First-principles data

In₂AlPdRh₂Zr₃ (Amm2, #38)
functional: MACE-MPA-0 (machine-learned potential)
G_Hill: 39.49 GPa
polycrystalline Young's modulus (Hill): 105.8 GPa
Poisson's ratio (Voigt–Reuss–Hill average): 0.340
speed of sound (longitudinal, polycrystalline): 4.438 km s⁻¹
transverse elastic wave velocity in the polycrystal: 2.187 km s⁻¹
Debye temperature derived from elastic moduli: 274.8 K

La₃GeS₂ (P3̄m1, #164), Sb-on-Ge substitution (Sb(Ge)), sublattice concentration 1/4
functional: DFT (PBEsol)
average DOS within approximately ±0.4 eV of the Fermi level: 0.523 states/eV per atom

Li2TiF6 (P-31m)
functional: HSE06 hybrid DFT
theoretical largest E_g near the Fermi energy: 6.901 eV
theoretical energy of the lowest unoccupied state relative to the highest occupied state: 6.901 eV

barium tin oxide (BaSn₃O₄) (P6̄2c, #190), Sr-on-Ba substitution (Sr(Ba)), 25% Sr substitution
functional: HISS+SOC
theoretical largest E_g near the Fermi energy: 2.892 eV
theoretical energy of the lowest unoccupied state relative to the highest occupied state: 2.892 eV

Ca₃La₄ intermetallic (I4/mmm, #139), (101) surface plane, film 11.1 angstroms in thickness
functional: BLYP
average DOS within approximately ±0.2 eV of the Fermi level: 1.570 states/eV per atom

La₄Ga₂Al intermetallic (R3̄m, #166), Cu-on-Ga substitution (Cu(Ga)), sublattice concentration 1/8
functional: DFT (PBEsol)
substitution energy E_sub: 1.0 eV

zinc blende BeTe, Cr-on-Be substitution (Cr(Be)), sublattice concentration 1/27
functional: HSE06 hybrid DFT
theoretical largest E_g near the Fermi energy: 1.102 eV
total spin moment per cell: 4 μ_B
largest single-site spin moment (m_max): 3.678 μ_B
measured: undoped BeTe (F-43m): band gap = 2.8 eV (indirect)

PdTeI₂, nanosheet
functional: r2SCAN meta-GGA
unit-cell edge length a: 4.041 Å
unit-cell edge length b: 7.066 Å
vertical distance between the top and bottom atoms: 7.275 Å